Simulation summary

Compound; Space group; Case; Functional; Remark; Result
ScZrN; P-6m2; -; r2SCAN; -; enthalpy of formation -1.39 eV/atom
ordered Mg₀.₇₅Zn₀.₂₅Te; P4̄3m, No. 215; +4.5% biaxial strain in the (111) plane; WC; -; calculated lowest direct band-gap energy E_dir 1.501 eV
Sn2Pb2SSe3; R3m; -; HSE06; -; electron band mass 0.19 m_e
NaAg3TiS4; P-43m; -; MACE-MPA-0 (machine-learned potential); -; wavenumber of the lowest-lying optical phonon at the Brillouin zone centre (negative if imaginary) 35.88 cm-1
ordered Sc₀.₈In₀.₂N; Immm, No. 71; -; OFR2; -; cell volume per atom 11.6 A^3/atom
ordered Ge₀.₂Si₀.₈C; Imm2, No. 44; -; AK13; doubtful; harmonic mean of the directional hole effective masses 0.575 m_e
cooperite (platinum(II) sulfide); -; -1.5% uniaxial strain along [100]; rev-vdW-DF2; -; "E(ε) − E(0) 1.919 meV per atom; uniaxial normal stress (compression negative) -2.207 GPa"
Sc2ZrN; Immm; -; PET-OMAD-S (machine-learned potential); -; bulk modulus K 95 GPa
Pt3Pd3Ag3AlIn2; Cmm2; -; r2SCAN; -; wavenumber of the lowest-lying optical phonon at the Brillouin zone centre (negative if imaginary) 72.98 cm-1
YLa₃C₈; Immm, No. 71; -; r2SCAN; -; "DOS within ~0.4 eV of EF 0.317 states/eV per atom; maximum zone-centre vibrational frequency of the computational cell 1695 cm-1; mixing enthalpy with respect to I4/mmm YC₂ and I4/mmm LaC₂ 25.65 meV per atom"
Mg2Zn3S4Te; R3m; +1.5% biaxial strain in the (0001) plane, other dimensions held; r2SCAN; without LO-TO splitting; highest phonon wavenumber at q = 0 (without LO–TO splitting) 389 cm-1
InTe; Fm-3m; -3% uniaxial strain along [111]; PBEsol; -; wavenumber of the lowest-lying optical phonon at the Brillouin zone centre (negative if imaginary) 90.77 cm-1
BiFeV; P6₃/mmc, No. 194; -; HSE06; doubtful: the cell isn't fully relaxed; cell volume per atom 20.0 A^3/atom
Cu₃Mg₂Ge; R3̄m, No. 166; -; HSE06; doubtful: it includes the strain energy of another functional's geometry; enthalpy of formation -0.19 eV/atom
Al₄CuIr₃; P4/mmm, No. 123; -; MS-B86bl; -; DOS within ~0.2 eV of EF 0.324 states/eV per atom
Mo₆Ta₂TiZr; Amm2, No. 38; -; r2SCAN; -; DOS within ~0.2 eV of EF 0.832 states/eV per atom